DFT results

According to ωB97M-V/C-PCM//B3LYP-D4, Ga–O cleavage of [Ga(OH)3-OSi(OH)3]⁻(aq) by OH⁻(aq) (Ga silicate cluster model) (3 additional explicit water molecules, 1 M etchant, hydrolysis) (remark: this method missed its lab check; continuum solvation is poor at so high a charge; includes the metal's uptake of water; the metal may hold too few waters; forms with a further bridge, which can be much lower, were left out) has a ΔGTS relative to the free reactants for Ga–O bond scission at 25 °C of 26.2 kJ/mol.
According to ωB97M-V/C-PCM//B3LYP-D4, the GeH2(GeH3)-H germanium model cluster with its Ge-H bond oxidized by H2O2 + NH3 in aqueous solution (3 additional explicit water molecules, 1 M preassociated etchant, single-step oxidation) (remark: this method missed its lab check; probably too high, as this functional overestimates saddles with a long O-O bond) has a free-energy barrier relative to infinitely separated reactants, Ge-O forms, H-O forms, Ge-H breaks, O-O breaks, H transfer, 25 °C of 179.0 kJ/mol.